* Bi3B5O12 (space group Pnma, #62), point defect F_O, 4c site (0.34, 0.25, 0.15): r²SCAN+rVV10 with HSE06 band edges (+1/0) thermodynamic transition level above the valence band edge 3.50 eV, donor ionization energy (+1/0) 1.20 eV
* 2H-tungsten diselenide, (Re_W–V_Se) defect complex: r²SCAN (+1/0) thermodynamic transition level above the valence band edge 0.18 eV, acceptor ionization energy (0/−1) 0.84 eV
* BaTiO3 (space group Amm2), Tb on Ba's site: HSE06 (remark: By its imaginary polar vibration the perfect crystal would distort at 0 K, and these numbers are for the undistorted form; 4f levels left out) (+1/0) thermodynamic transition level above the valence band edge 3.92 eV, donor ionization energy (+1/0) 0.00 eV
* magnesium metasilicate ilmenite, point defect Ni_Mg: HSE06 (+2/+1) thermodynamic transition level above the valence band edge 0.42 eV, (+2/+1) thermodynamic transition level below the conduction band edge 7.72 eV, (+1/0) thermodynamic transition level above the valence band edge 0.85 eV, donor ionization energy (+1/0) 7.28 eV, acceptor ionization energy (0/−1) 5.86 eV, (0/−1) thermodynamic transition level below the conduction band edge 2.27 eV